Simulation summary

compound	space group	method	result	measured
tetragonal ZrGeO4	I4_1/amd, No. 141	r²SCAN	mass per unit volume 5.35 g/cm3; energy relative to competing phases 20 meV per atom; atomization energy per atom 6.27 eV atom⁻¹	-
cubic ordered ScIn0.5Al0.5	Fm-3m, No. 225	r²SCAN	mass per unit volume 4.62 g/cm3; energy relative to competing phases 53 meV per atom; atomization energy per atom 3.97 eV atom⁻¹; density of states at the Fermi energy 0.46 per eV per atom	-
monoclinic PbGeS3	P2_1/c, No. 14	r2SCAN+rVV10	mass per unit volume 5.02 g/cm3; energy relative to competing phases -14 meV per atom; atomization energy per atom 3.82 eV atom⁻¹	density 5.05 g/cm³ (monoclinic)
tetragonal Ag2GaBS4	I-4, No. 82	r²SCAN	mass per unit volume 4.69 g/cm3; energy relative to competing phases 20 meV per atom; atomization energy per atom 3.81 eV atom⁻¹	-
monoclinic Sc6AsS5	C2/m, No. 12	r²SCAN	mass per unit volume 3.85 g/cm3; energy relative to competing phases 12 meV per atom; atomization energy per atom 5.51 eV atom⁻¹; density of states at the Fermi energy 0.50 per eV per atom	-
monoclinic Tl2Sc3Te6	C2/m, No. 12	r2SCAN+rVV10	mass per unit volume 6.07 g/cm3; energy relative to competing phases 30 meV per atom; atomization energy per atom 4.00 eV atom⁻¹; density of states at the Fermi energy 0.28 per eV per atom	-
CrIrO4	Cmmm	r²SCAN	mass per unit volume 8.42 g/cm3; energy relative to competing phases 2 meV per atom; atomization energy per atom 5.24 eV atom⁻¹; density of states at the Fermi energy 0.28 per eV per atom	-
NaInS2	R-3m	r²SCAN	mass per unit volume 4.01 g/cm3; energy relative to competing phases -72 meV per atom; atomization energy per atom 3.45 eV atom⁻¹	-
rhombohedral InSiS3	R-3, No. 148	r²SCAN	mass per unit volume 3.48 g/cm3; energy relative to competing phases 12 meV per atom; atomization energy per atom 3.91 eV atom⁻¹	-
trigonal LaRhTeO6	P-31c, No. 163	r²SCAN	mass per unit volume 6.27 g/cm3; energy relative to competing phases -48 meV per atom; atomization energy per atom 5.10 eV atom⁻¹	-
tetragonal Fe3B	I-4, No. 82	r²SCAN	mass per unit volume 7.53 g/cm3; energy relative to competing phases 37 meV per atom; atomization energy per atom 5.19 eV atom⁻¹	density 7.3 g/cm³ (tetragonal, theoretical density)
ZrTa2Al4	I4/mmm	r²SCAN	mass per unit volume 7.66 g/cm3; energy relative to competing phases 28 meV per atom; atomization energy per atom 5.54 eV atom⁻¹; density of states at the Fermi energy 0.23 per eV per atom	-
kesterite Cu2ZnSnSe4	I-4, No. 82	r²SCAN	mass per unit volume 5.63 g/cm3; energy relative to competing phases 6 meV per atom; atomization energy per atom 3.30 eV atom⁻¹	density 5.67 g/cm³
monoclinic La2AuP2O	C2/m, No. 12	r2SCAN+rVV10	mass per unit volume 7.32 g/cm3; energy relative to competing phases -58 meV per atom; atomization energy per atom 5.67 eV atom⁻¹; density of states at the Fermi energy 0.03 per eV per atom	-
rhombohedral Nb3Mo3Al2	R32, No. 155	r²SCAN	mass per unit volume 7.94 g/cm3; energy relative to competing phases 30 meV per atom; atomization energy per atom 5.68 eV atom⁻¹; density of states at the Fermi energy 0.94 per eV per atom	-
orthorhombic Y4Ni13C4	Cmmm, No. 65	r²SCAN	mass per unit volume 7.27 g/cm3; energy relative to competing phases 9 meV per atom; atomization energy per atom 5.44 eV atom⁻¹; density of states at the Fermi energy 0.45 per eV per atom	-
monoclinic Cu2MoO5	C2/m, No. 12	r2SCAN+U	mass per unit volume 4.69 g/cm3; energy relative to competing phases 28 meV per atom	-
monoclinic MgHg2Cd2Te5	Cm, No. 8	r²SCAN	mass per unit volume 6.11 g/cm3; energy relative to competing phases 7 meV per atom; atomization energy per atom 2.12 eV atom⁻¹	-
rhombohedral Mn3GaVSe8	R3m, No. 160	r²SCAN	mass per unit volume 5.25 g/cm3; energy relative to competing phases 39 meV per atom; atomization energy per atom 3.63 eV atom⁻¹	-
chalcopyrite TlCuS2	-	r2SCAN+rVV10	mass per unit volume 6.28 g/cm3; energy relative to competing phases 3 meV per atom; atomization energy per atom 3.47 eV atom⁻¹; density of states at the Fermi energy 0.02 per eV per atom	density 6.32 g/cm³ (chalcopyrite)
chalcopyrite MgSiP2	-	r²SCAN	mass per unit volume 2.28 g/cm3; energy relative to competing phases -76 meV per atom; atomization energy per atom 3.82 eV atom⁻¹	density 2.29 g/cm³ (chalcopyrite, from lattice constants)
monoclinic Hf5Ge4	P2_1/c, No. 14	r²SCAN	mass per unit volume 11.76 g/cm3; atomization energy per atom 6.02 eV atom⁻¹; density of states at the Fermi energy 0.546 per eV per atom	-
HoCoGe3	Cmmm	r²SCAN	mass per unit volume 8.31 g/cm3; energy relative to competing phases 0 meV per atom; density of states at the Fermi energy 0.52 per eV per atom	-
cubic Ni3CuN	Pm-3m, No. 221	r²SCAN	mass per unit volume 8.30 g/cm3; energy relative to competing phases -16 meV per atom; atomization energy per atom 4.55 eV atom⁻¹; density of states at the Fermi energy 0.65 per eV per atom	-